Relaxed structures from a DFT study of these cases, among others:
- the reaction HCl(g) → HCl(surface, split or whole) on initially bare amorphous InGaZnO4, after adsorbing 0.9 HCl per nm²
- the reaction HCl(g) → HCl(surface, split or whole) on initially bare amorphous InGaZnO4, after adsorbing 1.7 HCl per nm²
- the removal of one surface atom as ZnCl2(g) on initially bare amorphous InGaZnO4, after adsorbing 1.7 HCl per nm²
- the removal of one surface atom as H2O(g) on initially bare amorphous InGaZnO4, after adsorbing 1.7 HCl per nm²
- the reaction HCl(g) → HCl(surface, split or whole) on initially bare amorphous InGaZnO4, after adsorbing 3.4 HCl per nm²
- the removal of one surface atom as GaCl3(g) on initially bare amorphous InGaZnO4, after adsorbing 3.4 HCl per nm²
- the removal of one surface atom as ZnCl2(g) on initially bare amorphous InGaZnO4, after adsorbing 3.4 HCl per nm²
- the removal of one surface atom as H2O(g) on initially bare amorphous InGaZnO4, after adsorbing 3.4 HCl per nm²

They can include metastable forms and reference structures, such as a clean host or a free molecule. Learned potentials proposed many of the starting structures, and made any amorphous part.

The surface at one coverage (Cl9Ga12H15In12O51Zn12), relaxed in r2SCAN+rVV10 with the first 49 atoms held:
111
Lattice="10.829 0 0 0.3179 10.7511 0 0 0 31" pbc="T T F"
H 6.159 1.301 2.038
H 9.985 6.903 2
O 6.706 1.677 2.732
H 1.831 8.44 2.737
O 10.09 6.826 2.95
O 8.868 9.608 3.05
H 6.772 5.285 3.134
O 2.513 8.651 3.381
H 3.297 10.146 3.561
Zn 3.717 7.121 3.902
Zn 6.086 3.032 4.03
O 6.423 4.947 3.963
O 2.601 5.678 4.016
In 7.698 0.346 4.124
Zn 0.766 6.134 4.088
Ga 9.493 8.29 4.071
O 3.888 10.652 4.162
O 5.386 7.717 4.442
O 4.489 2.702 5.114
O 0.259 7.92 5.051
O 1.716 3.176 5.243
Zn 1.709 9.127 5.236
Ga 4.83 9.322 5.173
O 7.258 2.042 5.269
In 2.622 1.39 5.402
H 9.552 5.044 5.396
O 10.501 5.272 5.447
O 6.345 10.305 5.376
O 8.415 7.617 5.45
In 3.377 4.463 5.578
In 6.727 6.307 5.645
O 9.246 10.389 5.787
O 0.994 0.127 5.881
O 3.435 8.629 6.243
In 5.629 1.426 6.6
O 8.09 4.944 6.619
O 4.987 5.459 6.582
Ga 10.218 0.599 6.681
O 9.913 2.411 6.734
Zn 8.079 2.971 6.749
In 10.23 7.105 6.838
In 7.68 9.351 6.783
In 0.573 3.853 6.89
O 3.678 0.929 7.12
O 2.184 5.177 7.183
Zn 4.381 7.154 7.381
O 6.287 7.765 7.385
O 6.467 2.804 7.964
Zn 2.419 8.977 7.968
O 0.616 8.449 7.808
O 6.692 0.149 8.012
O 10.408 5.478 8.147
Zn 5.694 4.561 8.234
O 8.812 8.167 8.243
O 1.286 2.437 8.449
Ga 8.675 5.009 8.404
O 9.952 0.173 8.481
Ga 2.789 1.378 8.719
O 3.274 7.462 8.888
Ga 10.278 9.16 9.05
Ga 7.054 7.531 9.138
O 7.127 5.651 9.212
O 2.458 10.449 9.182
In 2.453 5.605 9.266
O 8.852 3.483 9.427
O 4.242 4.623 9.52
In 7.025 1.403 9.641
In 10.339 1.943 9.588
H 10.951 5.187 9.634
H 4.467 7.904 9.711
O 4.082 1.708 9.947
O 5.403 8.031 10.084
H 2.675 10.149 10.096
O 0.772 4.952 10.354
Ga 4.653 3.268 10.646
H 4.931 0.529 10.739
O 7.755 8.413 10.657
O 10.666 8.53 10.705
O 8.746 1.062 10.794
O 6.488 3.132 10.837
O 5.821 0.168 11.005
Ga 7.883 4.41 11.007
O 9.112 5.92 10.986
Ga 6.214 9.134 11.353
H 3.672 6.86 11.532
Cl 0.918 1.748 11.577
O 2.788 6.465 11.598
Ga 9.241 7.706 11.601
O 2.462 9.665 11.718
H 1.814 10.394 11.678
Zn 1.43 8.008 11.868
Ga 10.532 4.978 11.961
O 9.167 3.718 12.243
O 3.943 3.525 12.372
Cl 6.479 5.619 12.548
In 8.953 1.705 12.725
H 3.534 2.693 12.719
O 10.826 6.779 12.666
Zn 2.793 5.177 13.085
O 1.022 4.432 13.219
Cl 5.294 8.738 13.311
Cl 8.712 8.828 13.432
H 0.989 3.504 13.485
Zn 3.221 9.922 13.529
H 10.844 6.899 13.626
Zn 5.533 3.868 13.664
Cl 6.741 2.041 14.034
Cl 3.185 1.219 14.215
Cl 2.042 8.21 14.412
Cl 10.171 1.044 14.587
Cl 4.057 5.032 14.973

The surface at one coverage (Cl14Ga12H20In12O51Zn12), relaxed in r2SCAN+rVV10 with the first 49 atoms held:
121
Lattice="10.829 0 0 0.3179 10.7511 0 0 0 31" pbc="T T F"
H 6.159 1.301 2.038
H 9.985 6.903 2
O 6.706 1.677 2.732
H 1.831 8.44 2.737
O 10.09 6.826 2.95
O 8.868 9.608 3.05
H 6.772 5.285 3.134
O 2.513 8.651 3.381
H 3.297 10.146 3.561
Zn 3.717 7.121 3.902
Zn 6.086 3.032 4.03
O 6.423 4.947 3.963
O 2.601 5.678 4.016
In 7.698 0.346 4.124
Zn 0.766 6.134 4.088
Ga 9.493 8.29 4.071
O 3.888 10.652 4.162
O 5.386 7.717 4.442
O 4.489 2.702 5.114
O 0.259 7.92 5.051
O 1.716 3.176 5.243
Zn 1.709 9.127 5.236
Ga 4.83 9.322 5.173
O 7.258 2.042 5.269
In 2.622 1.39 5.402
H 9.552 5.044 5.396
O 10.501 5.272 5.447
O 6.345 10.305 5.376
O 8.415 7.617 5.45
In 3.377 4.463 5.578
In 6.727 6.307 5.645
O 9.246 10.389 5.787
O 0.994 0.127 5.881
O 3.435 8.629 6.243
In 5.629 1.426 6.6
O 8.09 4.944 6.619
O 4.987 5.459 6.582
Ga 10.218 0.599 6.681
O 9.913 2.411 6.734
Zn 8.079 2.971 6.749
In 10.23 7.105 6.838
In 7.68 9.351 6.783
In 0.573 3.853 6.89
O 3.678 0.929 7.12
O 2.184 5.177 7.183
Zn 4.381 7.154 7.381
O 6.287 7.765 7.385
O 6.467 2.804 7.964
Zn 2.419 8.977 7.968
O 0.63 8.381 7.92
O 6.663 0.14 8.052
O 10.367 5.438 8.128
Zn 5.645 4.54 8.232
O 8.829 8.166 8.164
O 1.304 2.394 8.397
O 9.974 0.187 8.484
Ga 8.639 4.988 8.459
Ga 2.766 1.348 8.697
O 3.315 7.471 8.883
Ga 10.192 9.168 8.994
Ga 6.958 7.496 9.133
O 7.052 5.621 9.168
O 2.589 10.412 9.209
In 2.511 5.629 9.319
O 8.794 3.384 9.424
O 4.161 4.386 9.443
H 10.971 5.07 9.479
In 7.06 1.472 9.588
In 10.406 1.975 9.598
H 4.497 7.797 9.927
O 4.081 1.726 10.011
H 2.411 10.078 10.131
O 0.769 4.763 10.21
O 5.44 7.936 10.24
O 7.816 8.363 10.512
H 4.167 0.952 10.594
O 8.759 1.141 10.783
O 9.126 5.794 10.797
O 10.381 8.785 10.791
O 6.472 3.053 10.852
Ga 4.67 3.38 10.861
Ga 7.849 4.343 11.092
H 0.515 8.93 11.133
H 8.875 0.261 11.165
O 2.793 6.266 11.431
Cl 0.97 1.655 11.536
O 1.937 9.278 11.498
Ga 9.136 7.53 11.578
Cl 5.916 0.094 11.737
Ga 10.647 5.015 11.808
Ga 6.404 8.582 11.759
H 3.247 5.55 11.906
H 1.852 10.092 12.014
O 9.299 3.721 12.239
H 9.483 2.772 12.288
O 3.669 3.691 12.345
Zn 2.845 7.877 12.411
Cl 6.493 5.487 12.489
H 2.04 4.006 12.71
O 10.42 6.651 12.718
O 7.957 8.231 12.932
O 1.19 4.404 13.046
H 4.184 3.669 13.162
H 11.013 7.002 13.403
Cl 4.893 8.244 13.426
H 7.83 7.73 13.744
H 0.871 3.853 13.804
Cl 2.807 0.424 13.956
Cl 10.187 10.507 14.167
Cl 7.399 2.517 14.644
Cl 1.78 7.775 14.59
Zn 1.417 9.982 14.949
Zn 9.423 1.624 15.454
Cl 0.303 2.992 15.534
Cl 4.087 3.175 15.971
Zn 3.225 1.106 16.104
In 6.396 2.232 16.883
Cl 5.142 0.115 16.988
Cl 1.819 10.727 17.077
Cl 8.543 0.968 17.448
Cl 6.538 3.856 18.524

The surface at one coverage (Cl14Ga12H20In12O51Zn12), relaxed in r2SCAN+rVV10 with the first 49 atoms held:
121
Lattice="10.829 0 0 0.3179 10.7511 0 0 0 31" pbc="T T F"
H 6.159 1.301 2.038
H 9.985 6.903 2
O 6.706 1.677 2.732
H 1.831 8.44 2.737
O 10.09 6.826 2.95
O 8.868 9.608 3.05
H 6.772 5.285 3.134
O 2.513 8.651 3.381
H 3.297 10.146 3.561
Zn 3.717 7.121 3.902
Zn 6.086 3.032 4.03
O 6.423 4.947 3.963
O 2.601 5.678 4.016
In 7.698 0.346 4.124
Zn 0.766 6.134 4.088
Ga 9.493 8.29 4.071
O 3.888 10.652 4.162
O 5.386 7.717 4.442
O 4.489 2.702 5.114
O 0.259 7.92 5.051
O 1.716 3.176 5.243
Zn 1.709 9.127 5.236
Ga 4.83 9.322 5.173
O 7.258 2.042 5.269
In 2.622 1.39 5.402
H 9.552 5.044 5.396
O 10.501 5.272 5.447
O 6.345 10.305 5.376
O 8.415 7.617 5.45
In 3.377 4.463 5.578
In 6.727 6.307 5.645
O 9.246 10.389 5.787
O 0.994 0.127 5.881
O 3.435 8.629 6.243
In 5.629 1.426 6.6
O 8.09 4.944 6.619
O 4.987 5.459 6.582
Ga 10.218 0.599 6.681
O 9.913 2.411 6.734
Zn 8.079 2.971 6.749
In 10.23 7.105 6.838
In 7.68 9.351 6.783
In 0.573 3.853 6.89
O 3.678 0.929 7.12
O 2.184 5.177 7.183
Zn 4.381 7.154 7.381
O 6.287 7.765 7.385
O 6.467 2.804 7.964
Zn 2.419 8.977 7.968
O 0.606 8.372 7.931
O 6.531 0.06 8.022
O 10.32 5.482 8.146
Zn 5.683 4.553 8.299
O 8.773 8.228 8.322
O 9.906 0.212 8.413
Ga 8.603 4.923 8.441
O 1.36 2.47 8.474
Ga 2.848 1.383 8.729
O 3.338 7.507 8.91
Ga 10.252 9.236 9.044
O 7.14 5.68 9.208
Ga 7.13 7.53 9.169
O 2.354 10.51 9.164
In 2.489 5.664 9.253
O 9.036 3.443 9.453
O 4.2 4.571 9.549
H 10.903 5.305 9.479
In 10.452 1.828 9.566
In 6.382 1.192 9.709
H 4.632 7.942 9.769
O 4.233 1.724 9.873
O 5.572 8.151 10.059
H 2.479 10.246 10.104
O 0.706 5.199 10.272
O 8.444 1.343 10.611
Ga 4.534 3.31 10.811
O 10.415 9.559 10.765
O 6.358 3.022 10.911
O 7.872 7.926 11.023
Ga 8.149 3.272 11.118
H 8.533 0.704 11.338
O 6.426 10.565 11.373
H 8.287 5.796 11.497
Cl 0.523 2.088 11.747
O 8.864 5.029 11.668
Ga 6.29 8.743 11.668
Ga 10.689 5.513 11.895
Ga 9.413 8.57 11.879
Cl 2.976 6.28 11.957
H 5.715 0.298 12.141
Cl 2.784 9.836 12.108
O 10.666 7.277 12.309
O 3.768 3.309 12.468
Zn 1.595 8.067 12.635
H 4.086 2.497 12.933
O 8.398 2.669 12.965
H 9.294 2.503 13.303
O 0.586 4.633 13.325
H 4.005 0.355 13.426
O 4.766 0.959 13.392
H 7.903 3.211 13.632
Zn 2.497 4.252 13.583
Cl 5.618 8.077 13.563
Cl 8.859 9.744 13.604
H 0.181 5.007 14.142
H 5.186 0.909 14.274
Cl 6.484 4.24 14.672
O 1.432 8.051 14.651
H 0.596 7.652 14.956
Cl 2.24 2.373 15.103
H 2.12 7.514 15.084
Cl 3.235 5.598 15.365
Cl 9.972 5.997 15.633
Cl 9.369 2.32 15.911
Cl 6.213 0.677 16.243
In 6.884 2.911 16.623
Zn 2.863 3.779 16.753
Zn 10.035 4.229 16.98
Cl 4.744 3.467 17.958
Cl 1.113 4.067 18.195
Cl 8.104 4.212 18.331
